Crystal	Space group	System	Functional	Remark	Result
amorphous InGaZnO4 of low density (5.24 g/cm³)	-	In atom (bonded to 6 O; 3.83 Å from the defect) (the lower in coupling of 2 such) at an O vacancy holding one H (charge +1; as H on metal; the missing O was bonded to 2 In and 1 Zn; nearest metals In at 2.0 Å, In at 2.1 Å, Zn at 2.2 Å, Zn at 3.1 Å and Ga at 3.2 Å)	LAK on r²SCAN geometries	such values missed their lab check, which had only other elements; a learned potential made the glass; the sign means little, as η is near 1	quadrupole coupling C_Q of ¹¹⁵In -82 MHz
gas-phase reaction OCHCHCO → CHCHO + CO	-	-	r²SCAN-D4//PBE0-D3(BJ)	not checked against measurements; a species has a lower, rearranged form	reaction enthalpy at 298 K 335.3 kJ/mol
amorphous In-Zn-O with In:Zn = 1:2	-	12 non-hydroxyl O atoms (those within 4 Å of the defect) at interstitial H (charge +1; as a hydroxyl; nearest metals Zn at 2.3 Å, Zn at 2.4 Å, In at 2.4 Å, Zn at 2.4 Å and In at 2.8 Å)	r²SCAN	not checked against measurements; a learned potential made the glass; without the cell's charged background, about 0.2 eV higher per unit of positive charge	mean initial-state O 1s binding-energy shift (relative to the same atoms without the defect) 0.13 eV
ZrN	Fm-3m	free-standing 1.19 nm thick (111) film, 9 atomic layers, Zr-terminated on both sides, T = 300 K, transport along [1-21]	PBEsol on rescaled r²SCAN geometries	not checked against measurements	ballistic conductance per width 9.80 G₀/nm; ballistic conductance per cross-sectional area 0.642 ×10¹⁵ S/m²; ratio to the bulk's ballistic conductance per area 0.558; ratio to the bulk's conductivity (at the same constant relaxation time) 0.207; share of the ballistic conductance in the majority spin channel 46 %
bare HfO2(-111) slab of the monoclinic polymorph	-	reaction HfCl4 → HfCl3* + Cl* (dissociative adsorption), surface supercell of 1.31 nm²	r²SCAN+rVV10	-	Hf-O distance at the transition state (a bond that the reaction forms) 1.94 Å; Cl-Hf distance at the transition state (a bond that the reaction forms) 3.06 Å; Hf-Cl distance at the transition state (a bond that the reaction breaks) 2.60 Å; lower bound on the transition state's imaginary frequency 71 cm-1
reactant complex for CH3CH2OH + cyclo[OSiH2OSiH2OSiH2OSiH2] → CH3CH2OSiH2OSiH2OSiH2OSiH2OH in the gas phase	-	singlet; second reactant: a molecular model of a siloxane ring of four Si; surface modeled: silica	PW6B95-D3(BJ)//ωB97X-D3(BJ)	not checked against measurements	enthalpy at 298 K relative to the separated reactants -33.4 kJ/mol
clean Ge(001) 2×1	-	reaction Sn (second layer) + Ge (top layer) → Sn (top layer) + Ge (second layer) (direct exchange between the top two layers; the two bonded atoms swap places directly, with no adatom or vacancy to help), surface supercell of 2.56 nm²	transition-state theory on HSE06-D3(BJ)//r²SCAN+rVV10	not checked against measurements; a bare dimer is flat rather than buckled in some state; a structure isn't fully relaxed; its electronic state is in doubt	log10 of the rate constant of crossing the barrier in s⁻¹ (300 °C) 0.0; log10 of the rate constant of crossing the barrier in s⁻¹ (400 °C) 2.0; log10 of the rate constant of crossing the barrier in s⁻¹ (500 °C) 3.5
t-Hf0.5Zr0.5O2 (001) slab in vacuum (P42/nmc, 6 cation layers)	-	indexed with a = 3.6 Å, b = 3.6 Å, c = 5.2 Å, alternating Hf/Zr layers, coverage of 1 H2O per 26 Å² surface cell on each side	HSE06 on r²SCAN+rVV10 geometries	not checked against measurements; the film left that phase as it relaxed, and what it became depends on the search; sensitive to the arrangement of H; the k-mesh can miss a band edge	ionisation energy (face with the higher vacuum level) 7.86 eV; ionisation energy (face with the lower vacuum level) 7.65 eV; electron affinity (face with the higher vacuum level) 2.34 eV; electron affinity (face with the lower vacuum level) 2.13 eV; theoretical band gap (counting any surface states) 5.52 eV
amorphous Si3N4 with 4.3 NH2 and 4.3 NH per nm²	-	reaction N-[C2H6ClSi]* + HfCl4 → N-HfCl3* + [C2H6ClSi]Cl at a full inhibitor layer of dichlorodimethylsilane (bound by SiMe2Cl2 + H* → SiC2H6Cl* + HCl; 2.6 per nm²), less one molecule per cell,, 1.16 nm² cell, gas at 10 Pa	transition-state theory on optB88-vdW//r²SCAN+rVV10	not checked against measurements; an unconfirmed saddle; its edge-sharing tetrahedra may be unusually reactive; one patch of a glass that a learned potential made; the slab has a lower form; with estimated vibrations	log10 of the rate constant of the reaction from the adsorbed state in s⁻¹ (250 °C) -20.4
gaseous Be(OH)	-	name: hydroxoberyllium	ωB97M-V//ωB97X-D3(BJ)	-	Be 2s share of the orbital emptied by vertical ionization 82 %; share of the orbital emptied by vertical ionization that lies outside the free atoms' occupied shells 13 %; root-mean-square radius of the orbital emptied by vertical ionization 1.5 Å
rutile TiO2	-	(111) film at -2% biaxial strain, space group Cm, the ideal rutile cell's axes a ≤ b, single domain at 0 K and fixed strain	GGA-PBEsol	the same calculation in r2SCAN+rVV10 missed its lab check; functionals disagree on whether it's polar; the cell is polar, so this may be a frozen ferroelectric's response; its symmetry isn't settled; undoped rutile TiO2 comes out much too soft	lowest principal static permittivity 124; middle principal static permittivity 220; highest principal static permittivity 660
clean (110) surface of molybdenum	-	reaction HfCl4 → HfCl3* + Cl* at a full inhibitor layer of ethanol (bound by EtOH → C2H5O* + ½ H2; 5.9 per nm²), less one molecule per cell,, 10 Pa gas pressure, 1.54 nm² cell	transition-state theory on optB88-vdW//r²SCAN+rVV10	not checked against measurements; from a constrained structure, not a true saddle; its electronic state is in doubt; the inhibitors move aside, over an unknown barrier; the product can fall back, so it assumes a further step that takes 1 s; the reference layer relaxed to a lower form; the top may be a constrained point on the way into the layer; with estimated vibrations	log10 of the net rate per site in s⁻¹, ignoring competing reactions (150 °C) -9.1; log10 of the net rate per site in s⁻¹, ignoring competing reactions (250 °C) -9.9; log10 of the net rate per site in s⁻¹, ignoring competing reactions (350 °C) -10.4
clean (0001) surface of ruthenium	-	reaction C7H5O* + H2O → benzaldehyde + OH* at a full inhibitor layer of benzaldehyde (bound by benzaldehyde → C7H5O* + ½ H2; 2.5 per nm²), 10 Pa gas pressure, 1.57 nm² cell	transition-state theory on r²SCAN+rVV10	this method missed its lab check on layers' densities and losses; includes a rearrangement of the surface; the loss may only thin the layer; with estimated vibrations	log10 of the net rate per site in s⁻¹, ignoring competing reactions (150 °C) -25.4; log10 of the net rate per site in s⁻¹, ignoring competing reactions (250 °C) -19.1; log10 of the net rate per site in s⁻¹, ignoring competing reactions (350 °C) -14.8; log10 of the net rate per site in s⁻¹, ignoring competing reactions (450 °C) -11.8
the bcc Mo(110) / Y-terminated CrB-type YSi(010) junction	-	listed from the bottom up, matched at 14:6 surface cells, strained by up to 1.2%, each crystal's close-packed rows turned from the last one's by 6°	GGA-PBEsol	the same calculation in r2SCAN missed its lab check; an idealized interface	work of adhesion (between the lower Mo and the upper YSi) 2.34 J/m²
amorphous SiO2 with 4.1 OH per nm²	-	reaction O-H* + SiMe3(OMe) → O-SiMe3* + MeOH (SiMe3(OMe) = methoxytrimethylsilane), 1.45 nm² cell	r²SCAN+rVV10	one patch of a glass that a learned potential made; the slab has a lower form	length of the new Si-O bond in the product 1.68 Å
Si	-	H-vacancy pair (H_i–V_Si), total magnetic moment 1 μB for q = 0 and 2 μB for q = -1	HISS	the spin is unsure; the carrier changes its orbital on the way; such barriers missed their lab check, and real ones can be far lower	classical capture barrier from the configuration-coordinate curves (electron capture at charge 0) 0.04 eV
In in place of one Co atom 0.7 Å below the Si-terminated CoSi2(111) surface	-	In relaxes off the site	BEEF-vdW on rescaled rev-vdW-DF2 geometries	the same calculation in rev-vdW-DF2 missed its lab check on pure metals; the thin clean slab is slightly more stable with its upper planes slid	substitution energy (In taken from gaseous InH3 minus 3/2 H2, Co returned to ferromagnetic solid Co) -0.75 eV
wurtzite AlN in which Zn replaces 12.5% of the cations and 4.17% of the N sites are left vacant for charge compensation	-	0 GPa, Al42Zn6N46 quasirandom supercell, single configuration, one polar domain	HSE	the same calculation in r2SCAN+rVV10 missed its lab check	piezoelectric constant d33 5.8 pm/V; piezoelectric constant d31 -2.4 pm/V; piezoelectric constant d15 -3.1 pm/V; piezoelectric constant d33,f of a clamped film (along c) 4.33 pm/V
dissociation step COH(ad) → OH(ad) + C(ad) on C49-TiSi2(021) with silicon termination (unit cell with a < c < b)	-	-	optB88-vdW//rev-vdW-DF2	the same calculation in rev-vdW-DF2 missed its lab check	activation barrier from the adsorbed reactant 0.20 eV
monoclinic Ga2O3	-	Ag atom occupying a Ga lattice site (Ag_Ga), minimum-energy configuration at every charge state	DD-r²SCAN	the supercell may bias an open shell's anisotropy; not checked against measurements	lowest principal value of the elastic dipole (positive if it expands the crystal) (charge -1, Fermi level at the valence band top) 10.0 eV; middle principal value of the elastic dipole (positive if it expands the crystal) (charge -1, Fermi level at the valence band top) 11.1 eV; highest principal value of the elastic dipole (positive if it expands the crystal) (charge -1, Fermi level at the valence band top) 17.1 eV
PtAg3	Pm-3m	structure optimized with r2SCAN	r²SCAN + Boltzmann transport with a constant relaxation time	this method missed its lab check on Hall coefficients for a constant mean free path	ordinary weak-field Hall coefficient at 295 K (negative if electron-like) -1.07 ×10⁻¹⁰ m³/C
HfO2/SiO2/(110) Si heterostructure	-	Si atom (bonded to 1 O at 1.66 Å and 3 Si at 2.38 to 2.40 Å; 0.6 Å into the Si from the Si/SiO2 interface at the channel's lower face) in a stack	HSE06 ΔSCF	atoms' shifts narrowly missed their lab check; one small model of the interface; the frozen core made Si's shifts 12% too large in test molecules	core-level Si 2p binding-energy shift (relative to the mean line inside the Si) 0.87 eV
a single Ru adatom on bare wurtzite ZnO(10-10)	-	-	r²SCAN+rVV10	the adatom is metastable, as it's lower once it enters or rearranges the surface; functionals disagree on its spin	distance to the nearest O atom (at its lowest site) 2.29 Å; height above the clean surface's outermost atom (at its lowest site) 1.26 Å; Bader charge (at its lowest site) 0.42 e; magnitude of its Hirshfeld spin moment (at its lowest site) 3.34 μB
SiH2I* → SiH2* + I* on the Si-terminated Mo3Si(110) surface	-	-	RPBE//rev-vdW-DF2	not checked against measurements	reaction energy (each species adsorbed separately) -0.38 eV